Calculations on solid Al(C9H11F6N2O)(Me)2 (C9H11F6N2O has SMILES CN(C)CCN=C(C=C([O-])C(F)(F)F)C(F)(F)F) (hypothetical P21/c molecular crystal with the packing of its In counterpart, primitive cell with Z = 4, disorder represented by an ordered model) with rev-vdW-DF2 yield a mean Al-O bond length of 1.968 Å, a mean Al-N bond length of 2.134 Å, a mean Al-C bond length of 1.995 Å, a shortest intermolecular F-H contact of 2.33 Å, a shortest intermolecular F-C contact of 2.94 Å and a shortest intermolecular H-H contact of 2.22 Å.
With rev-vdW-DF2, we obtain for solid Al2(C12H18N2O2)(Me)4 (C12H18N2O2 has SMILES CC([O-])=CC(C)=NCCN=C(C)C=C(C)[O-]) (molecular solid crystallizing in P-1, primitive cell containing 1 formula unit) a mean Al-O bond length of 1.822 Å, a mean Al-N bond length of 1.942 Å, a mean Al-C bond length of 1.980 Å, a shortest intermolecular C-H contact of 2.66 Å, a shortest intermolecular H-H contact of 2.21 Å and a shortest intermolecular O-H contact of 2.53 Å.
With DFT (r2SCAN), we obtain for amorphous Al-Sn-Zn oxide (Al:Sn:Zn = 1:2:4) (remark: a learned potential made the glass; not checked against measurements) a mean Al-O bond length of 1.814 Å, a mean Sn-O bond length of 2.075 Å, a mean Zn-O bond length of 2.026 Å, a mean coordination number of Al of 4.38, a mean coordination number of Sn of 5.72 and a mean coordination number of Zn of 4.33.